First-principles data

We ran PBE on Bi$_2$SnZn [R3m] and found that its formation energy is 0.1 eV per atom.
When a two-dimensional (2D) nanosheet of ordered In$_{0.5}$Ga$_{0.5}$Se [P3m1] (2-layer slab) is calculated with LDA (remark: doubtful), the IP is 5.8 eV.